formula & symmetry & system & theory & remark & formation energy [eV atom⁻¹] & experiment \\
\hline
W$_3$TiS$_6$Te$_2$ & Imm2, No. 44 & - & r2SCAN meta-GGA & doubtful: it includes the strain energy of another functional's geometry & -0.78 & - \\
CaLaPd2As2 & P-3m1 & - & r2SCAN meta-GGA & - & -1.26 & - \\
Pb$_2$H$_6$Zn & P2$_1$/c, No. 14 & - & r2SCAN meta-GGA & doubtful: it includes the strain energy of another functional's geometry & 0.32 & - \\
cobalt diboride (CoB$_2$) & Pmmn, No. 59 & - & DFT (PBEsol) & - & -0.16 & - \\
IrPtNi$_2$Al$_4$ & I4mm, No. 107 & - & SCAN & doubtful: it includes the strain energy of another functional's geometry & -1.00 & - \\
CaLaCd & I4mm, No. 107 & - & WC & doubtful: it includes the strain energy of another functional's geometry & -0.20 & - \\
Ti$_2$Co$_8$NiGa & P3m1, No. 156 & - & DFT (PBEsol) & - & -0.16 & - \\
cubic PTO & Pm-3m, No. 221 & - & DFT-LDA & doubtful: it includes the strain energy of another functional's geometry & -2.62 & PbTiO3 (macedonite, P4mm): formation enthalpy -1198.7 kJ/mol (298.15 K) \\
Mo₃RuIrPt & Amm2 & - & r2SCAN meta-GGA & - & -0.13 & - \\
NbRh$_4$Al$_5$ & P4/mmm, No. 123 & - & PET-OMAD-S (machine-learned potential) & - & -0.93 & - \\
Mg$_2$HgZn$_2$Te$_5$ & I-4m2, No. 119 & - & PET-MAD-S 1.6 (machine-learned potential) & - & -0.70 & - \\
YAgSTe & R-3m, No. 166 & - & rev-vdW-DF2 & - & -1.24 & - \\
Al2B4SbAs5 & Cm & - & r2SCAN meta-GGA & - & 0.03 & - \\
MgZnIn$_4$Se$_8$ & R3m, No. 160 & - & r2SCAN meta-GGA & - & -0.78 & - \\
Cu$_2$PbGeS$_2$Se$_2$ & C2, No. 5 & - & HSE06 hybrid DFT & - & -0.40 & - \\
TiZrTaSe$_6$ & P3m1, No. 156 & - & optB88-vdW & doubtful: it includes the strain energy of another functional's geometry & -1.10 & - \\
BaSrAg$_2$P$_2$ & P-3m1, No. 164 & - & DFT (PBEsol) & - & -0.79 & - \\
RuIr2Si2 & P-3m1 & - & HSE06 hybrid DFT & - & -0.72 & - \\
CoPtAs & P4/nmm & - & r2SCAN meta-GGA & - & -0.12 & - \\
WMoS4 & P-6m2 & P-6m2 order with 50% unlike pairs & r2SCAN+D3(BJ) & - & -1.02 & - \\
europium dicarbide (EuC$_2$) & C2/c, No. 15 & - & PET-OMat-S (machine-learned potential) & - & -0.11 & EuC2 (phase not stated): formation enthalpy -38.3 kJ/mol (298 K) \\
Hf$_2$W$_2$C$_3$ & C2/m, No. 12 & - & RPA@r2SCAN & - & -0.58 & - \\
Nb$_3$P$_2$ & P4/mbm, No. 127 & - & DFT (PBEsol) & - & -0.87 & - \\
YScIn$_6$ & P4/mmm, No. 123 & - & PET-MAD-S 1.6 (machine-learned potential) & - & -0.47 & - \\
Ta$_3$MoN$_2$ & P-3m1, No. 164 & P-3m1 site ordering, fraction of unlike pairs = 12% & HSE06 hybrid DFT & doubtful: it includes the strain energy of another functional's geometry & -0.67 & - \\
ThCr$_2$Ge$_2$ & I4/mmm, No. 139 & - & optB86b-vdW & doubtful: it includes the strain energy of another functional's geometry & -0.35 & - \\
Hf$_4$Pt$_3$Au & Pm, No. 6 & - & r2SCAN+rVV10 & - & -1.04 & - \\
CaAuAs & P4/nmm, No. 129 & - & DFT (PBEsol) & - & -0.73 & - \\
KLi$_2$LaBi$_2$ & P-3m1, No. 164 & - & r2SCAN meta-GGA & - & -0.86 & - \\
W3Ta2MoAl2 & Pm & - & AM05 & doubtful: it includes the strain energy of another functional's geometry & -0.15 & - \\
TlAgPtF$_6$ & P312, No. 149 & - & WC & doubtful: it includes the strain energy of another functional's geometry & -1.39 & - \\
MgY$_2$Ag & I-4m2, No. 119 & - & DFT (PBEsol) & - & -0.11 & - \\